Computed values

1. Mg$_6$SeTe$_5$ (R3, no. 146), biaxially strained by +2% in the (10$\bar{1}$0) plane: DFT-PBEsol ΔE vs. the undeformed cell 4.298 meV per atom, average of the two in-plane principal stresses (tension taken as positive) 1.097 GPa
2. Ba$_2$Au$_4$ZnGaIn$_2$ (C222, no. 21), biaxially strained by +2% in the (001) plane: optB88-vdW ΔE vs. the undeformed cell 4.474 meV per atom, average of the two in-plane principal stresses (tension taken as positive) 1.508 GPa
3. 9R perovskite BaSiO$_3$, -4.5% [1$\bar{1}$00] uniaxial strain, lateral dimensions fixed: r2SCAN+D4 ΔE vs. the undeformed cell 23.57 meV per atom, σ$_{uniaxial}$ (tensile > 0) -15.11 GPa
4. Na$_3$InP$_2$ (Ibam, no. 72), biaxially strained by -2% in the (001) plane: DFT-PBEsol ΔE vs. the undeformed cell 2.341 meV per atom, average of the two in-plane principal stresses (tension taken as positive) -0.759 GPa
5. ordered Al$_{0.25}$In$_{0.75}$P (P$\bar{4}$3m, no. 215), -3% [111] uniaxial strain, lateral dimensions fixed: PET-MAD-S 1.6 (machine-learned potential) ΔE vs. the undeformed cell 8.947 meV per atom, σ$_{uniaxial}$ (tensile > 0) -4.008 GPa
6. Mg$_2$HgZn$_5$Se$_8$ (P3m1, no. 156), +3% strain applied along the [11$\bar{2}$0] axis: DFT-PBEsol ΔE vs. the undeformed cell 3.874 meV per atom, σ$_{uniaxial}$ (tensile > 0) 1.699 GPa
7. In3Al2AsSb4 (R3m), -1.5% biaxial strain in the (0001) plane: DFT-PBEsol ΔE vs. the undeformed cell 4.583 meV per atom, average of the two in-plane principal stresses (tension taken as positive) -1.607 GPa
8. Sb4Se3 (R-3m), +1% uniaxial strain along [1-100]: optPBE-vdW ΔE vs. the undeformed cell 0.471 meV per atom, σ$_{uniaxial}$ (tensile > 0) 0.523 GPa